- amorphous indium gallium oxide with an atomic In:Ga ratio of 1:2, O atom (bonded to 1 In and 2 Ga; 2.32 Å from the defect) at interstitial H (charge -1; as a hydroxyl; nearest metals Ga at 2.5 Å, Ga at 2.6 Å, In at 2.9 Å, In at 3.1 Å and Ga at 3.3 Å): r²SCAN (remark: such values missed their lab check; a learned potential made the glass; it may ionize in a larger cell; metals trap two of the electrons, and in HSE06 such forms are almost never as stable as charge +1) oxygen-17 quadrupolar coupling C_Q 6.40 MHz, EFG asymmetry parameter η 0.40
- amorphous indium zinc oxide with an atomic In:Zn ratio of 5:1, O atom (bonded to 4 In; 3.14 Å from the defect) at an O vacancy holding two H (charge 0; as two H on metals; the missing O was bonded to 3 In; nearest metals In at 1.8 Å, In at 2.2 Å, In at 2.3 Å, In at 3.1 Å and In at 3.3 Å): r²SCAN (remark: such values missed their lab check; a learned potential made the glass; includes a lasting rearrangement of the glass) oxygen-17 quadrupolar coupling C_Q -2.48 MHz, EFG asymmetry parameter η 0.31
- amorphous indium gallium zinc oxide with an atomic ratio of In:Ga:Zn = 3:1:1, O atom (bonded to 3 In; 3.69 Å from the defect) at an O vacancy (charge 0; the missing O was bonded to 2 In and 2 Zn; nearest metals Zn at 1.5 Å, In at 1.9 Å, In at 2.3 Å, Zn at 2.3 Å and Zn at 3.5 Å): r²SCAN (remark: such values missed their lab check; a learned potential made the glass; it may ionize in a larger cell) oxygen-17 quadrupolar coupling C_Q 5.17 MHz, EFG asymmetry parameter η 0.24
- amorphous gallium zinc oxide with an atomic Ga:Zn ratio of 5:1, O atom (bonded to 2 Ga and 1 Zn; 3.57 Å from the defect) at an O vacancy (charge +2; the missing O was bonded to 3 Ga; nearest metals Ga at 2.2 Å, Ga at 2.5 Å, Ga at 2.6 Å, Ga at 3.1 Å and Zn at 3.1 Å): r²SCAN (remark: such values missed their lab check; a learned potential made the glass) oxygen-17 quadrupolar coupling C_Q 4.97 MHz, EFG asymmetry parameter η 0.60
- amorphous indium gallium oxide with an atomic In:Ga ratio of 1:1, O atom (bonded to 2 In and 1 Ga at 1.85 to 2.16 Å), melt-quench model no. 7, without defects: r2SCAN with semicore states (remark: such values missed their lab check; a learned potential made the glass) oxygen-17 quadrupolar coupling C_Q 5.71 MHz
- amorphous indium gallium zinc oxide with an atomic ratio of In:Ga:Zn = 2:1:3, O atom (bonded to 4 Zn; 3.36 Å from the defect) at interstitial H (charge -1; as a hydroxyl; nearest metals Zn at 2.5 Å, In at 2.7 Å, Zn at 2.7 Å, Zn at 2.8 Å and In at 3.1 Å): r²SCAN (remark: such values missed their lab check; a learned potential made the glass; metals trap two of the electrons, and in HSE06 such forms are almost never as stable as charge +1; includes a lasting rearrangement of the glass) oxygen-17 quadrupolar coupling C_Q 1.38 MHz, EFG asymmetry parameter η 0.72
- amorphous indium gallium oxide with an atomic In:Ga ratio of 2:1, O atom (bonded to 1 In and 2 Ga; 2.75 Å from the defect) at an O vacancy (charge 0; the missing O was bonded to 1 In and 2 Ga; nearest metals In at 1.5 Å, Ga at 1.9 Å, In at 3.2 Å, Ga at 3.2 Å and Ga at 3.4 Å): HSE06 on r2SCAN geometries (remark: such values missed their lab check; a learned potential made the glass; includes a lasting rearrangement of the glass; the sign means little, as η is near 1) oxygen-17 quadrupolar coupling C_Q -4.59 MHz
- amorphous In-Ga-Zn oxide (In:Ga:Zn = 1:4:1), O atom (bonded to 1 In, 1 Ga and 1 Zn; 2.71 Å from the defect) at an O vacancy holding one H (charge -1; as H on metal; the missing O was bonded to 2 Ga and 1 Zn; nearest metals Ga at 1.5 Å, Ga at 1.5 Å, Zn at 2.1 Å, Zn at 3.5 Å and Zn at 3.6 Å): LAK on r2SCAN geometries (remark: such values missed their lab check; a learned potential made the glass; metals trap two of the electrons, and in HSE06 such forms are almost never as stable as charge +1) oxygen-17 quadrupolar coupling C_Q -4.85 MHz
- amorphous indium gallium zinc oxide with an atomic ratio of In:Ga:Zn = 3:2:1, O atom (bonded to 2 In and 2 Ga; 2.73 Å from the defect) at an O vacancy holding two H (charge +2; as one H on metal and a hydroxyl; the missing O was bonded to 2 In, 1 Ga and 1 Zn; nearest metals Zn at 1.8 Å, Ga at 1.9 Å, In at 2.8 Å, In at 2.8 Å and In at 3.2 Å): LAK on r2SCAN geometries (remark: such values missed their lab check; a learned potential made the glass) oxygen-17 quadrupolar coupling C_Q -2.44 MHz
- amorphous gallium zinc oxide with an atomic Ga:Zn ratio of 1:2, O atom (bonded to 4 Zn; 2.79 Å from the defect) at an O vacancy (charge +2; the missing O was bonded to 1 Ga and 3 Zn; nearest metals Ga at 2.1 Å, Zn at 2.3 Å, Zn at 2.4 Å, Zn at 2.5 Å and Zn at 3.2 Å): HSE06 on r2SCAN geometries (remark: such values missed their lab check; a learned potential made the glass) oxygen-17 quadrupolar coupling C_Q -1.92 MHz
- amorphous Ga2O3, O atom (bonded to 3 Ga; 2.74 Å from the defect) at an O vacancy with one H 2.4 Å away (charge -1; as H on metal; the missing O was bonded to 4 Ga; the metals nearest to the vacant site are Ga at 1.2 Å, Ga at 1.5 Å, Ga at 3.2 Å, Ga at 3.4 Å and Ga at 3.4 Å): r²SCAN (remark: such values missed their lab check; a learned potential made the glass; metals trap two of the electrons) oxygen-17 quadrupolar coupling C_Q 5.48 MHz, EFG asymmetry parameter η 0.79
- amorphous indium gallium oxide with an atomic In:Ga ratio of 1:5, O atom (neighbours Ga at 1.85 Å (which has 4 O), Ga at 1.88 Å (4 O), Ga at 1.97 Å (4 O); 2.48 Å from the defect) at an O vacancy (charge +2; the missing O was bonded to 4 Ga; nearest metals Ga at 2.1 Å, Ga at 2.3 Å, Ga at 2.4 Å, Ga at 2.7 Å and Ga at 3.1 Å): LAK on r2SCAN geometries (remark: such values missed their lab check; a learned potential made the glass; includes a lasting rearrangement of the glass) oxygen-17 quadrupolar coupling C_Q 6.38 MHz, EFG asymmetry parameter η 0.24
- amorphous Ga-Zn oxide (Ga:Zn = 2:1), O atom (neighbours Ga at 1.93 Å (which has 5 O), Zn at 1.97 Å (4 O), Ga at 1.98 Å (4 O), Zn at 2.08 Å (4 O); 2.44 Å from the defect) at interstitial H (charge -1; as H on metal; nearest metals Zn at 1.7 Å, Ga at 1.7 Å, Ga at 2.8 Å, Ga at 3.0 Å and Ga at 3.4 Å): LAK on r2SCAN geometries (remark: such values missed their lab check; a learned potential made the glass; usually not the lowest form at this charge) oxygen-17 quadrupolar coupling C_Q 2.50 MHz, EFG asymmetry parameter η 0.61
- amorphous indium gallium zinc oxide with an atomic ratio of In:Ga:Zn = 1:1:2, O atom (bonded to 2 In and 2 Zn at 1.98 to 2.18 Å), melt-quench model no. 8, without defects: r2SCAN with semicore states (remark: such values missed their lab check; a learned potential made the glass) oxygen-17 quadrupolar coupling C_Q -2.46 MHz
- amorphous gallium zinc oxide with an atomic Ga:Zn ratio of 1:5, O atom (bonded to 5 Zn; 3.83 Å from the defect) at an O vacancy holding one H (charge -1; as H on metal; the missing O was bonded to 4 Zn; nearest metals Zn at 1.6 Å, Zn at 1.8 Å, Zn at 1.8 Å, Zn at 2.5 Å and Zn at 3.4 Å): LAK on r2SCAN geometries (remark: such values missed their lab check; a learned potential made the glass; metals trap two of the electrons, and in HSE06 such forms are almost never as stable as charge +1) oxygen-17 quadrupolar coupling C_Q -1.82 MHz
- amorphous In-Ga-Zn oxide (In:Ga:Zn = 2:1:2), O atom (bonded to 1 In, 1 Ga and 2 Zn; 3.20 Å from the defect) at an O vacancy (charge 0; the missing O was bonded to 2 Ga and 1 Zn; nearest metals Ga at 1.3 Å, Zn at 1.9 Å, Ga at 2.7 Å, Zn at 2.8 Å and In at 3.4 Å): HSE06 on r2SCAN geometries (remark: such values missed their lab check; a learned potential made the glass; includes a lasting rearrangement of the glass; the sign means little, as η is near 1) oxygen-17 quadrupolar coupling C_Q -2.57 MHz
- amorphous In-Ga-Zn oxide (In:Ga:Zn = 1:2:1), O atom (bonded to 1 In, 1 Ga and 1 Zn; 3.26 Å from the defect) at an O vacancy with one H 3.9 Å away (charge -1; as H on metal; the missing O was bonded to 1 In and 2 Ga; the metals nearest to the vacant site are In at 1.4 Å, Ga at 1.7 Å, Zn at 2.2 Å, Ga at 2.8 Å and Zn at 3.6 Å): r²SCAN (remark: such values missed their lab check; a learned potential made the glass; metals trap two of the electrons, and in HSE06 such forms are almost never as stable as charge +1) oxygen-17 quadrupolar coupling C_Q -3.56 MHz, EFG asymmetry parameter η 0.26
- amorphous indium gallium zinc oxide with an atomic ratio of In:Ga:Zn = 4:1:1, O atom (of a hydroxyl; neighbours Zn at 2.12 Å (which has 5 O), In at 2.18 Å (5 O), In at 2.34 Å (6 O); H at 0.987 Å; 0.99 Å from the defect) at interstitial H (charge +1; as a hydroxyl; nearest metals In at 2.5 Å, Zn at 2.5 Å, In at 2.6 Å, In at 2.8 Å and In at 3.0 Å): LAK on r2SCAN geometries (remark: such values missed their lab check; a learned potential made the glass) oxygen-17 quadrupolar coupling C_Q -4.73 MHz, EFG asymmetry parameter η 0.52
- amorphous In-Zn oxide (In:Zn = 1:2), O atom (bonded to 1 In and 3 Zn; 2.81 Å from the defect) at an O vacancy holding two H (charge +2; as one H on metal and a hydroxyl; the missing O was bonded to 2 In and 1 Zn; nearest metals Zn at 1.9 Å, In at 2.0 Å, In at 2.0 Å, In at 3.2 Å and Zn at 3.9 Å): HSE06 on r2SCAN geometries (remark: such values missed their lab check; a learned potential made the glass; the sign means little, as η is near 1) oxygen-17 quadrupolar coupling C_Q -2.42 MHz
- amorphous indium gallium zinc oxide with an atomic ratio of In:Ga:Zn = 2:3:1, O atom (neighbours Ga at 1.87 Å (which has 6 O), In at 2.08 Å (6 O), In at 2.12 Å (5 O); 3.84 Å from the defect) at an O vacancy (charge +2; the missing O was bonded to 2 In and 2 Zn; nearest metals In at 1.8 Å, Zn at 2.0 Å, Zn at 2.3 Å, In at 3.0 Å and Ga at 3.3 Å): HSE06 on r2SCAN geometries (remark: such values missed their lab check; a learned potential made the glass) oxygen-17 quadrupolar coupling C_Q 4.85 MHz, EFG asymmetry parameter η 0.77
- amorphous In-Zn oxide (In:Zn = 2:1), O atom (bonded to 3 In and 1 Zn; 3.92 Å from the defect) at an O vacancy holding two H (charge 0; as two H on metals; the missing O was bonded to 4 In; nearest metals In at 2.1 Å, In at 2.3 Å, In at 2.4 Å, In at 2.8 Å and Zn at 3.7 Å): LAK on r2SCAN geometries (remark: such values missed their lab check; a learned potential made the glass; the sign means little, as η is near 1) oxygen-17 quadrupolar coupling C_Q -3.05 MHz
- amorphous InGaZnO4 (cooled at 3 K/ps), O atom (bonded to 1 In, 1 Ga and 2 Zn at 1.85 to 2.23 Å), defect-free, quenched sample 6: r2SCAN with semicore states (remark: such values missed their lab check; a learned potential made the glass) oxygen-17 quadrupolar coupling C_Q -2.27 MHz
- amorphous indium gallium zinc oxide with an atomic ratio of In:Ga:Zn = 1:3:6, O atom (bonded to 1 Ga and 2 Zn; 3.81 Å from the defect) at an O vacancy holding one H (charge +1; as H on metal; the missing O was bonded to 2 Ga and 2 Zn; nearest metals Zn at 1.8 Å, Ga at 1.9 Å, Ga at 2.4 Å, Zn at 2.4 Å and Ga at 3.5 Å): LAK on r2SCAN geometries (remark: such values missed their lab check; a learned potential made the glass) oxygen-17 quadrupolar coupling C_Q 4.19 MHz
- amorphous indium gallium oxide with an atomic In:Ga ratio of 3:1, O atom (bonded to 4 In; 3.55 Å from the defect) (the higher in coupling of 2 such) at interstitial H (charge +1; as a hydroxyl; nearest metals In at 2.4 Å, In at 2.4 Å, In at 2.8 Å, In at 2.9 Å and In at 2.9 Å): HSE06 on r2SCAN geometries (remark: such values missed their lab check; a learned potential made the glass) oxygen-17 quadrupolar coupling C_Q -1.55 MHz
- amorphous indium gallium zinc oxide with an atomic ratio of In:Ga:Zn = 3:1:2, O atom (bonded to 3 In and 1 Zn; 2.94 Å from the defect) at an O vacancy holding one H (charge -1; as H on metal; the missing O was bonded to 1 In and 3 Zn; nearest metals Zn at 1.7 Å, Zn at 1.9 Å, In at 2.0 Å, Zn at 2.1 Å and Zn at 3.3 Å): r²SCAN (remark: such values missed their lab check; a learned potential made the glass; it may ionize in a larger cell; metals trap two of the electrons, and in HSE06 such forms are almost never as stable as charge +1) oxygen-17 quadrupolar coupling C_Q 2.51 MHz, EFG asymmetry parameter η 0.40
- amorphous-phase In2O3, O atom (bonded to 4 In; 3.96 Å from the defect) at an O vacancy holding two H (charge +2; as one H on metal and a hydroxyl; the missing O was bonded to 3 In; nearest metals In at 2.2 Å, In at 2.3 Å, In at 2.4 Å, In at 3.2 Å and In at 3.2 Å): LAK on r2SCAN geometries (remark: such values missed their lab check; a learned potential made the glass) oxygen-17 quadrupolar coupling C_Q -1.47 MHz
- amorphous indium zinc oxide with an atomic In:Zn ratio of 1:3, O atom (bonded to 2 In and 2 Zn; 3.17 Å from the defect) at an O vacancy holding one H (charge +1; as H on metal; the missing O was bonded to 1 In and 3 Zn; nearest metals Zn at 1.8 Å, Zn at 2.0 Å, In at 2.4 Å, Zn at 2.5 Å and Zn at 3.0 Å): HSE06 on r2SCAN geometries (remark: such values missed their lab check; a learned potential made the glass) oxygen-17 quadrupolar coupling C_Q -3.29 MHz
- amorphous gallium zinc oxide with an atomic Ga:Zn ratio of 1:1, O atom (bonded to 1 Ga and 2 Zn; to 2 Ga and 1 Zn without the defect; 3.01 Å from the defect) at interstitial H (charge -1; as a hydroxyl; nearest metals Zn at 2.4 Å, Zn at 2.4 Å, Zn at 2.5 Å, Zn at 2.6 Å and Ga at 2.7 Å): HSE06 on r2SCAN geometries (remark: such values missed their lab check; a learned potential made the glass; metals trap two of the electrons; includes a lasting rearrangement of the glass) oxygen-17 quadrupolar coupling C_Q -3.19 MHz